{"compound": "(0001) surface of ruthenium with every fcc hollow occupied by one hydrogen atom", "system": "S atom (bonded to 2 O, and to 2 Ru of the surface) of intact adsorbed SO2, adsorbed at a surface density of 0.99 × 10¹⁴ per cm²", "method": "r2SCAN on r2SCAN+rVV10 geometries", "remark": "a bond of the surface opens", "Bader charge of S (ground state) [e]": 1.89, "Bader charge of S (with the core hole, counting its charge) [e]": 1.37, "adsorbate's gain of Bader electrons with the core hole (which overstates the charge transfer)": 0.95}
{"compound": "TiAl₃", "space_group": "I4/mmm, tetragonal", "system": "S trapped at a vacancy of Al, energetically preferred site on the aluminum sublattice, sulfur adjacent to 4 Ti and 8 Al", "method": "r2SCAN meta-GGA", "Bader charge of S [e]": -1.46, "Bader volume of S [Å³]": 19.8}
{"compound": "cubic ZnS", "system": "Ge dopant on a Zn site (GeZn), q = 0", "method": "r2SCAN meta-GGA", "Bader charge of S (mean over 4 atoms 2.6 Å from the defect's centre) [e]": -0.94, "Bader charge of Zn (mean over 11 atoms 3.9 Å from the defect's centre) [e]": 0.95, "Bader charge of S (mean over 4 atoms 4.5 Å from the defect's centre) [e]": -0.95}
{"compound": "fluorinated (-111) facet of m-HfO₂ (θ_F = 18.3 nm⁻²)", "system": "S atom (bonded to 2 H, and to Hf of the surface) of intact adsorbed H2S, adsorbed at a surface density of 0.76 × 10¹⁴ per cm²", "method": "r2SCAN on r2SCAN+rVV10 geometries", "remark": "the surface is metastable, as it has a lower form; a bond of the surface opens", "Bader charge of S (ground state) [e]": 0.00, "Bader charge of S (with the core hole, counting its charge) [e]": -0.05, "adsorbate's gain of Bader electrons with the core hole (which overstates the charge transfer)": 0.18}
{"compound": "BN", "space_group": "F-43m, cubic", "system": "S dopant on a N site adjacent to a C dopant on a N site (SN–CN), charge 0, atom: S with 4 B at 1.78 to 1.79 Å, part of the defect", "method": "r2SCAN meta-GGA", "Bader charge of S (ground state) [e]": -1.39}
{"compound": "2H-MoS₂", "system": "Re dopant on a Mo site adjacent to a P dopant on a S site (ReMo–PS), 2H polytype, experimental lattice constants, charge state 0", "method": "r2SCAN meta-GGA", "Bader charge of S (mean over 3 atoms 2.5 Å from the defect's centre) [e]": -0.57, "Bader charge of Mo (mean over 2 atoms 2.5 Å from the defect's centre) [e]": 1.17, "Bader charge of S (mean over 4 atoms 3.4 Å from the defect's centre) [e]": -0.59, "Bader charge of Mo (one atom 3.4 Å from the defect's centre) [e]": 1.26, "Bader charge of S (mean over 2 atoms 4.0 Å from the defect's centre) [e]": -0.63, "Bader charge of Mo (mean over 2 atoms 4.1 Å from the defect's centre) [e]": 1.25}
{"compound": "NbAl₃", "space_group": "I4/mmm, tetragonal", "system": "S interstitial defect (Sᵢ), most favorable position, S surrounded by 3 Al and 2 Nb atoms", "method": "r2SCAN meta-GGA", "Bader charge of S [e]": -2.10, "Bader volume of S [Å³]": 19.5}
{"compound": "pristine molybdenum (110) substrate", "system": "S atom (bonded to C, and to 2 Mo of the surface) of intact adsorbed COS, adsorbed at a surface density of 0.89 × 10¹⁴ per cm²", "method": "r2SCAN on r2SCAN+rVV10 geometries", "remark": "partly dissociated, with a bond stretched by over 18%; at best metastable, as a reacted form is lower", "Bader charge of S (ground state) [e]": -0.45, "Bader charge of S (with the core hole, counting its charge) [e]": -0.39, "adsorbate's gain of Bader electrons with the core hole (which overstates the charge transfer)": 0.82}
{"compound": "excess sulfur atom in a-TiN", "system": "in one cell, at the highest saddle of the easiest endless path, with nearby atoms Ti 2.22, Ti 2.25, Ti 2.32, Ti 2.39, Ti 2.47 Å away", "method": "r2SCAN meta-GGA", "remark": "a learned potential made the glass", "Bader charge of S [e]": -1.21, "rough partial volume of S [Å³]": 16.9, "largest displacement of a host atom (one of N) [Å]": 1.65}